Computed values

crystal; space group; case; theory; remark; result
hydroxylated α-cristobalite SiO2(101) (single silanols, 4.9 OH/nm²); -; "C atom (bonded to 2 H, O and C; one of 4 alike) of intact adsorbed Zr(OEt)4, areal coverage of 0.61 per square nanometer"; r²SCAN ΔSCF on r²SCAN+rVV10 geometries; not checked against measurements; "core-level C 1s binding-energy shift (relative to C bonded to 2 H, O and C in gaseous Zr(OEt)4) -0.01 eV; initial-state part of the C 1s shift (relative to C bonded to 2 H, O and C in gaseous Zr(OEt)4) 0.47 eV; final-state (screening) part of the C 1s shift (relative to C bonded to 2 H, O and C in gaseous Zr(OEt)4) -0.48 eV"
HfO2; Pca21; La on Hf's site next to Si on Hf's site, charge 0, spin 1/2, about C1 symmetry, nucleus: Hf with 7 O at 2.05 to 2.31 Å, 2.16 Å from the atom with the most spin; PBEsol on HSE06 geometries; "a lower, rearranged state exists; the electron may be partly the host's own"; ∫(ρ↑ − ρ↓) dV over the atom's Voronoi cell 0.005 electrons